Calculated properties

Ca₃SiO (Imma, no. 74)
functional: PBEsol+D3(BJ)
formation energy: -1.67 eV per atom

CdB2ZrS3O3 (P1)
functional: WC
formation energy: -1.74 eV per atom

AuMg₂N (R-3m, no. 166)
functional: PET-OMat-S (machine-learned potential)
formation energy: -0.59 eV per atom

ZnNb (P2₁/m, no. 11)
functional: r²SCAN
formation energy: -0.07 eV per atom

TaScO₄ (Cmc2₁, no. 36)
functional: GGA-PBEsol
formation energy: -3.13 eV per atom

LiNaRbSb (R3m, no. 160)
functional: PET-OMat-S (machine-learned potential)
formation energy: -0.45 eV per atom

PbGeSTe (Cm, no. 8)
functional: HSE
formation energy: -0.27 eV per atom

Ba2MgCd3Ge4 (C222)
functional: HSE
formation energy: -0.43 eV per atom